Calculations on a cobalt dioxide(100) slab (#58) with r2SCAN meta-GGA yield a surface energy of 1.60 J/m2.
With HSE06 hybrid DFT, we obtain for TaIrSn (F-43m) a net moment of 0.00 μB/atom.
Calculations on the lithium magnesium silicide Li3MgSi4 (#5) with r²SCAN with the coupling to phonons yield a Sommerfeld coefficient γ in r2SCAN of 7.34 mJ/(mol K²).
With Boltzmann equation in r²SCAN+U, we obtain for the magnesium zinc chromium oxide Mg30ZnCrO32 (#123) (remark: without scattering by spins) a ratio of the best direction's lattice thermal conductivity to the worst's at 300 K by the Boltzmann equation in r2SCAN+U of 1.07, a lattice thermal conductivity in its worst direction at 300 K by the Boltzmann equation in r2SCAN+U of 22.69 W/(m K) and a mean lattice thermal conductivity in r2SCAN+U at 300 K of 23.77 W/(m K).
With r²SCAN+rVV10, we obtain for K2N4O3 (#29) a calculated band gap of 2.24 eV.
With HSE06+D3, we obtain for the potassium silver arsenide KAg2As (#141) an energy of formation of 0.00 eV/atom.
With r²SCAN+rVV10 with the gap of HSE06, with independent particles, we obtain for FeRuTe2Se2 (Pm) a film's extinction coefficient k at 365 nm of 2.56 and a film's refractive index n at 365 nm of 4.18.
Calculations on PS2 (#164) with rev-vdW-DF2 yield an energy of formation of -0.07 eV/atom.
Calculations on La3Pt4 (R-3) with linear response in r²SCAN yield an electron-phonon coupling λ in r2SCAN of 0.47.
With Boltzmann equation in r²SCAN+rVV10, with Al's mass set to 69.7, we obtain for the zinc aluminum tin phosphide ZnAl2SnP4 (#82) (temperature: 300, mass of: Al, mass: 69.7) a share of the lattice thermal conductivity that is tunnelling between modes at 300 K by the Boltzmann equation in r2SCAN, with one element's mass changed of 0.16 %, a share of the heat-carrying phonons' scattering that is by four-phonon collisions at 300 K by the Boltzmann equation in r2SCAN, with one element's mass changed of 11.4 %, a free path beyond which half of the heat is carried at 300 K by the Boltzmann equation in r2SCAN, with one element's mass changed of 496.3 nm, a lattice thermal conductivity along a at 300 K by the Boltzmann equation in r2SCAN, with one element's mass changed of 44.83 W/(m K), a lattice thermal conductivity along b at 300 K by the Boltzmann equation in r2SCAN, with one element's mass changed of 44.83 W/(m K) and a lattice thermal conductivity along c at 300 K by the Boltzmann equation in r2SCAN, with one element's mass changed of 42.61 W/(m K).
With DD-r²SCANH with spin-orbit coupling, we obtain for the rubidium copper hafnium sulfide RbCuHfS3 (#63) an excess of the least direct gap over the band gap by DD-r2SCANH of 0.01 eV.
Calculations on chalcopyrite BCuSe2 with r2SCAN meta-GGA yield a lattice thermal conductivity along a at 300 K by the Boltzmann equation in r2SCAN of 6.92 W/(m K), a lattice thermal conductivity along b at 300 K by the Boltzmann equation in r2SCAN of 6.92 W/(m K), a lattice thermal conductivity along c at 300 K by the Boltzmann equation in r2SCAN of 7.93 W/(m K), a free path beyond which half of the heat is carried at 300 K by the Boltzmann equation in r2SCAN of 100.3 nm, a mean lattice thermal conductivity with one isotope of each element at 300 K by the Boltzmann equation in r2SCAN of 7.52 W/(m K) and a share of the heat-carrying phonons' scattering that is by four-phonon collisions at 300 K by the Boltzmann equation in r2SCAN of 6.5 %.
Calculations on ordered Hf0.5Zr0.5O2 (#115) with r2SCAN meta-GGA yield a volume of 11.2 Å³/atom.
With r²SCAN+rVV10, we obtain for the lithium tungsten telluride LiW3Te3 (#176) a plasma frequency along a of 0.26 eV, a plasma frequency along b of 0.26 eV, a plasma frequency along c of 3.05 eV, a highest plasma frequency of 3.05 eV and a ratio of the highest to the middle plasma frequency of 10.2.
Calculations on the Sr-Ir-Cd-Bi compound SrIr2CdBi2 (#115) with r2SCAN meta-GGA yield a density of 11.13 g/cm³, an energy above competing phases of 339 meV/atom, a cohesive energy of 3.67 eV/atom and a states at Fermi level of 0.80 per eV per atom.
Calculations on AsKS2 (#148) with r²SCAN+rVV10 yield a calculated band gap of 2.03 eV.